According to r2SCAN, a C atom occupying an O lattice site neighboring a S atom occupying an O lattice site in quartz (silicon(IV) oxide) in P3_221, No. 154 (charge 0, atom: C with 1 S at 1.78 Å and 2 Si at 1.79 Å, part of the defect) has a Bader charge of C (ground state) of -1.80 e.

At the r2SCAN on r2SCAN+rVV10 geometries level, a C atom (in C3NiO3; bonded to O and Ni) of the adsorbed product of the step Ni(CO)4 → Ni(CO)3* + CO* on bare (0001)-oriented ruthenium surface (coverage = 0.99/nm2) (remark: the product may have lower forms) shows a Bader charge of C (ground state) of 0.98 e, a Bader charge of C (with the core hole, counting its charge) of 0.34 e and an adsorbate's gain of Bader electrons with the core hole (which overstates the charge transfer) of 0.96.

At the r2SCAN on r2SCAN+rVV10 geometries level, a C atom (in CO2; bonded to 2 O, and to O of the surface) of reacted CO2 (turned into CHO3 (with OH from the slab, on Al)) on am-Al2O3 with a surface OH concentration of 7.2 per nm² (coverage = 0.90/nm2) (remark: one small patch, and a learned potential made the glass; the surface is metastable, as it has a lower form; other products may be lower; less sure, as electrons probably drifted into a level that the hole pulls down) shows a Bader charge of C (with the core hole, counting its charge) of 0.99 e and an adsorbate's gain of Bader electrons with the core hole (which overstates the charge transfer) of 0.79.

According to r2SCAN on r2SCAN+rVV10 geometries, a C atom (in C12H15HfO; bonded to 3 H and C; one of 2 alike) of the adsorbed product of the step O-Hf(MeCp)2(OMe)* + H2O → O-Hf(MeCp)2(OH)* + MeOH (earlier: Hf(MeCp)2Me(OMe) binds at O-H and loses Me as CH4) on hydroxylated (-111) surface of monoclinic HfO2 with 2.3 terminal and 2.3 bridging OH groups per nm² (coverage = 0.76/nm2) (remark: the product may have lower forms) has a Bader charge of C (ground state) of 0.02 e, a Bader charge of C (with the core hole, counting its charge) of -1.10 e, an adsorbate's gain of Bader electrons with the core hole (which overstates the charge transfer) of 0.12 and a range of the initial-state C 1s shifts over the like atoms (highest less lowest) of 0.23 eV.

At the r2SCAN on r2SCAN+rVV10 geometries level, a C atom (in C2H5S; bonded to 2 H, C and S) of the adsorbed product of the step EtSH → SEt* + H* (EtSH dissociates at a bond to H) on bare (110)-oriented molybdenum surface (coverage = 0.89/nm2) (remark: the product may have lower forms) shows a Bader charge of C (ground state) of -0.07 e, a Bader charge of C (with the core hole, counting its charge) of -1.05 e and an adsorbate's gain of Bader electrons with the core hole (which overstates the charge transfer) of 0.72.

According to r2SCAN on r2SCAN+rVV10 geometries, a C atom (in C6H16HfN2; bonded to 3 H and N; one of 2 alike) of the adsorbed product of the step O-H* + O-Hf(NEtMe)3* → (O)2Hf(NEtMe)2* + HNEtMe (earlier: Hf(NEtMe)4 binds at O-H and loses NEtMe as HNEtMe) on Si(100)-(2×1) with every dimer capped by one OH and one H, the OH groups aligned on one side of the row (coverage = 0.85/nm2) (remark: the product may have lower forms) has a Bader charge of C (ground state) of 0.42 e, a Bader charge of C (with the core hole, counting its charge) of -0.75 e, an adsorbate's gain of Bader electrons with the core hole (which overstates the charge transfer) of 0.14 and a range of the initial-state C 1s shifts over the like atoms (highest less lowest) of 0.20 eV.